DFT results

Al incorporated on the Si sublattice (AlSi) (site 4 of 4) in MoW3Si8 (No. 10) (1 in 16) was studied in DFT-PBE, where its substitution energy equals 0.15 eV. Ge incorporated on the In sublattice (GeIn) in a sheet of InBiS3 (1 in 7) was studied in DFT-PBEsol, where its substitution energy equals 1.20 eV. Pt incorporated on the Li sublattice (PtLi) in Zn3LiSbO6 (No. 167) (1 in 4) was studied in DFT-PBE (remark: doubtful: it includes the strain energy of another functional's geometry), where its substitution energy equals 6.10 eV. Within DFT-PBEsol, Pt incorporated on the Ni sublattice (PtNi) in AlNiCo2 (No. 139) (1 in 8) is found to have a substitution energy of -0.31 eV. Within DFT-PBE, Al substituting for Si in thortveitite (Sc2Si2O7) (C2/m) (1 in 6) is found to have a substitution energy of 2.20 eV. Within PBEsol+D3(BJ), Ca incorporated on the Sr sublattice (CaSr) (10-fold site) in Sr4As2O (No. 139) (1 in 20) (remark: doubtful: it includes the strain energy of another functional's geometry) is found to have a substitution energy of 0.30 eV. Sb incorporated on the Ge sublattice (SbGe) in zinc-blende SiGe (No. 216) (1 in 16) was studied in PET-MAD-S 1.6 (machine-learned potential), where its substitution energy equals 0.74 eV. Al incorporated on the Zn sublattice (AlZn) in ZnGaInO4 (No. 160) (1 in 7) was studied in SevenNet-0 (machine-learned potential), where its substitution energy equals -3.30 eV. P substituting for O (4-fold site) in hexagonal La2O3 (P-3m1) (1 in 18) was studied in r2SCAN+D3(BJ) (remark: doubtful: it includes the strain energy of another functional's geometry), where its substitution energy equals 7.83 eV. Fe incorporated on the W sublattice (FeW) in W2B (No. 140) (under -2% of biaxial strain in the (001) plane, 1 in 16) was studied in PET-OMat-S (machine-learned potential), where its substitution energy equals 0.03 eV. Pb incorporated on the Al sublattice (PbAl) (next to 1 Ag and 4 Al) in Al6AgAuLa2 (No. 35) (1 in 18) was studied in DFT-PBEsol, where its substitution energy equals 0.58 eV. Within DFT (LDA), Cu incorporated on the Co sublattice (CuCo) in delafossite CoPdO2 (No. 166) (1 in 7) (remark: doubtful: it includes the strain energy of another functional's geometry) is found to have a substitution energy of 1.99 eV. Within DFT-PBE, Sn incorporated on the Ge sublattice (SnGe) (site 2 of 9) in Si3Ge9N16 (No. 1) (1 in 9) (remark: doubtful) is found to have a substitution energy of 1.33 eV. Si incorporated on the Sb sublattice (SiSb) (3-fold site) in Sb2SSeTe (No. 160) (1 in 14) was studied in PBE+D3(BJ), where its substitution energy equals 0.27 eV. Within DFT-r2SCAN, Ga incorporated on the Sn sublattice (GaSn) in SnSi3CGe3 (No. 25) (1 in 4) is found to have a substitution energy of -0.77 eV. Within DFT-PBEsol, O incorporated on the N sublattice (ON) (site 3 of 4) in AlIn3N4 (No. 8) (1 in 16) is found to have a substitution energy of -2.21 eV. Within PET-OMat-S (machine-learned potential), Hg incorporated on the In sublattice (HgIn) in GaInN2 (No. 156) (1 in 9) is found to have a substitution energy of 3.01 eV. Within PET-OMAD-S (machine-learned potential), Hf incorporated on the Ta sublattice (HfTa) in TaTiSi2 (No. 187) (1 in 9) is found to have a substitution energy of -0.06 eV. Within DFT-PBEsol, C incorporated on the N sublattice (CN) (next to 3 Al and 3 Sc) in AlSc2N3 (No. 164) (1 in 12) is found to have a substitution energy of 4.16 eV. Within rev-vdW-DF2, As substituting for Te (next to 6 Ge) in Sc2Ge2Te5 (P-3m1) (1 in 20) is found to have a substitution energy of 0.47 eV. P substituting for C in Nb2GaC MAX phase (P63/mmc) (1 in 8) was studied in DFT (LDA) (remark: doubtful: it includes the strain energy of another functional's geometry), where its substitution energy equals 1.50 eV. Sr incorporated on the Ba sublattice (SrBa) in ZnBaOS (No. 63) (1 in 8) was studied in DFT-PBEsol, where its substitution energy equals 0.15 eV. Within RPBE, Cl incorporated on the Se sublattice (ClSe) in GeSe2 (No. 122) (1 in 16) (remark: doubtful: it includes the strain energy of another functional's geometry) is found to have a substitution energy of 0.13 eV. Ga incorporated on the Si sublattice (GaSi) in Mo5B2Si (No. 69) (1 in 4) was studied in PET-OMat-S (machine-learned potential), where its substitution energy equals 1.05 eV.